compound & symmetry & system & method & remark & result \\
\hline
gas-phase dissociative electron attachment e⁻ + CoCp(CO)(N2) → Co(CO)(N2)⁻ + Cp & - & - & B2GP-PLYP-D3(BJ)//ωB97X-D3(BJ) & not checked against measurements; the double hybrid and the other functionals disagree; a ground state's spin is unsure & minimum energy thermochemically required for the reaction at 0 K 3.79 eV \\
monoclinic (P21/c) Hf0.5Zr0.5O2 with Gd on 3.12% of the cation sites, Sc on 3.12% of the cation sites and compensating vacancies on 1.56% of the O sites & - & stress-free, one quasi-random Hf15Zr15GdScO63 cell & DFT (LDA) & not checked against measurements & energy relative to the polar orthorhombic Pca2_1 phase -37.8 meV per formula unit \\
bare W(110) & - & reaction Mo(NMe2)4 → C8H23MoN4* + H* (by C-H scission; Mo(NMe2)4 = tetrakis(dimethylamido)molybdenum) at a full inhibitor layer of bis(dimethylamino)dimethylsilane (bound by SiMe2(NMe2)2 → SiC4H12N* + C2H6N*; 1.3 per nm²), 1.48 nm² cell, gas at 10 Pa & transition-state theory on optB88-vdW//r2SCAN+rVV10 & not checked against measurements; with estimated vibrations & Arrhenius activation energy referenced to the adsorbed state at 250 °C 1.69 eV; log10 of the surface reaction rate constant relative to the adsorbed state, k in s⁻¹, T = 250 °C -7.6; decadic logarithm of the reverse reaction rate constant, k in s⁻¹, at 250 °C 4.6; log10 of the reactive sticking coefficient at 250 °C -19.3 \\
gas-phase dissociative electron attachment e⁻ + SiMe3(OAc) → SiMe2(OAc)⁻ (rearranged) + CH3 & - & - & B2GP-PLYP-D3(BJ)//ωB97X-D3(BJ) & not checked against measurements & minimum energy thermochemically required for the reaction at 0 K 2.66 eV \\
gas-phase dissociation Zr(MeCp)Me → Zr(MeCp) + CH3 & - & - & B2GP-PLYP-D3(BJ)//ωB97X-D3(BJ) & not checked against measurements; a ground state's spin is unsure; an electronic state is unsure & D_0 3.30 eV \\
aqueous cleavage of the Si-H bond of Si(OSiH3)(SiH3)(OH)-H (a cluster model of silicon with oxygen) by HF2⁻ & - & explicit solvation by 3 further H2O, 1 mol dm⁻³ etchant, by an associative mechanism & DLPNO-CCSD(T)/CBS//B3LYP-D4 plus ωB97M-V/SMD solvation & this method missed its lab check; the change with temperature is unreliable & base-10 logarithm of the per-bond Eyring rate in s⁻¹ at 80 °C and an etchant concentration of 1 mol L⁻¹ 3.9 \\
gas-phase dissociation SiCpCl3 → SiCpCl2 + Cl & - & - & r2SCAN-D4//ωB97X-D3(BJ) & not checked against measurements & D_0 4.63 eV \\
C$_6$H$_6$ on γ-phase TiAl(110) with Al termination & - & periodic surface cell of 1.37 square nanometres & r2SCAN+rVV10//rev-vdW-DF2 & not checked against measurements; the slab's lower magnetic state isn't used & mean adsorption energy per adsorbate at 0.7 per nm² (negative values mean binding) -0.50 eV; mean adsorption energy per adsorbate at 1.5 per nm² (negative values mean binding) -0.49 eV; mean adsorption energy per adsorbate at 2.2 per nm² (negative values mean binding) -0.48 eV; mean adsorption energy per adsorbate at 2.9 per nm² (negative values mean binding) -0.50 eV \\
interstitial H near the interface of Si$_{0.75}$Ge$_{0.25}$ on Si(001) with the Si$_{0.75}$Ge$_{0.25}$ coherently strained & - & 1.3 Å into the Si0.75Ge0.25 from interface 1, bonded to 2 Si at charge +1, bonded to 1 Si at charge -1, Fermi level at the VBM of Si0.75Ge0.25, against H2 molecules & hybrid DFT (HSE06) & one site in one model; its depth differs with its charge; not checked against measurements & E$_{form}$(q = +1) 1.12 eV \\
*CHOH → *COH + *H over Pt(111) & - & - & harmonic transition-state theory on r2SCAN+rVV10//rev-vdW-DF2 & the same calculation in rev-vdW-DF2 missed its lab check on barriers & log10 k$_{fwd}$ (s⁻¹) at 200 °C 9.8; log10 k$_{fwd}$ (s⁻¹) at 300 °C 10.4; log10 k$_{fwd}$ (s⁻¹) at 400 °C 10.8; log10 of the backward rate constant in site⁻¹ s⁻¹ at 300 °C and unit coverages 1.9 \\
Sc–O bond cleavage in Sc(OH)$_2$(H$_2$O)-OSc(OH)$_2$(H$_2$O) (a cluster model of Sc$_2$O$_3$) by F⁻ in aqueous solution & - & 3 extra explicit H2O, [etchant] = 1 M, incoming ligand coordinates to the metal first & LC-ωPBE-D3(BJ)/SMD//B3LYP-D4 & this method missed its lab check; includes the metal's uptake of water; the metal may hold too few waters; forms with a further bridge, which can be much lower, were left out & Gibbs free energy of the reactant complex relative to the separated reactants at 25 °C -31.9 kJ mol⁻¹; free energy of the Sc–F bond-forming transition state TS1 relative to the isolated reactants at 25 °C 4.8 kJ mol⁻¹; G(intermediate) − G(separated reactants) at 25 °C (bond intact, new non-aqua ligand on the metal) -68.1 kJ mol⁻¹; ΔG‡(TS2) with respect to the separated reactants for Sc–O bond scission at 25 °C -22.2 kJ mol⁻¹; G$_{rel}$ of the product complex (25 °C, reference: infinitely separated reactants) -25.8 kJ mol⁻¹ \\
ordered Mg$_{0.75}$Hg$_{0.25}$ & P6$_3$/mmc, #194 & crystal structure from r2SCAN & r2SCAN + spin-orbit coupling & - & ρ₀λ product along a (constant mean free path approximation) 19.5 ×10⁻¹⁶ Ω m²; product of bulk resistivity and electron mean free path for current along c, with constant mean free path 25.6 ×10⁻¹⁶ Ω m²; resistivity-mean free path product ρλ in the constant-λ approximation (from the orientationally averaged conductivity) 21.2 ×10⁻¹⁶ Ω m² \\
EtSH adsorbed on GaN(0001), with NH2 on three in four of the top Ga atoms and NH3 on the rest & - & coverage 0.95 per nm², intact & rev-vdW-DF2//r2SCAN+rVV10 & not checked against measurements; the slab has an unscreened polarization field & energy of adsorption, negative when adsorption is favorable -0.34 eV \\
zinc-blende Si$_{0.5}$Ge$_{0.5}$ & - & point defect S$_{\mathrm{Si}}$, ordered phase of the alloy, minimum-energy defect configuration at each q & DD-r2SCAN & not checked against measurements & diagonal component of the isotropic elastic dipole tensor, P$_{11}$ = P$_{22}$ = P$_{33}$ (charge state +2, E$_F$ at VBM, positive for lattice expansion) 2.4 eV \\
tin at the coincidence-lattice interface of molybdenum (110) with the titanium-terminated (111) face of TiN & - & one impurity atom per 0.98 nm², near-coincidence match of 14:13 surface cells, in-plane rotation 0.8°, misfit accommodated by straining TiN 0.2% and -2.7% & DFT (r2SCAN) & not checked against measurements; an idealized interface, with no sites tried inside the TiN & E$_{seg}$,FS (solute, bulk Mo substitutional site to Mo fracture surface, negative if bound) -2.39 eV \\
SiO$_2$ on polar-face Al$_{0.25}$Ga$_{0.75}$N & - & N atom (bonded to 1 Si at 1.80 Å, 1 Al at 1.90 Å and 2 Ga at 1.95 to 1.98 Å; 0.7 Å into the Al0.25Ga0.75N from the interface at the N face (000-1) of Al0.25Ga0.75N) in a stack & PBEsol ΔSCF on HSE06 geometries & atoms' shifts narrowly missed their lab check; one small model of the interface & N 1s XPS peak shift toward higher binding energy from the average position inside the Al$_{0.25}$Ga$_{0.75}$N 0.44 eV; N 1s XPS shift (initial-state part, referenced to the average peak position inside the Al$_{0.25}$Ga$_{0.75}$N) 0.06 eV; core-hole screening contribution to the N 1s shift with respect to the average line in the interior of the Al$_{0.25}$Ga$_{0.75}$N 0.38 eV \\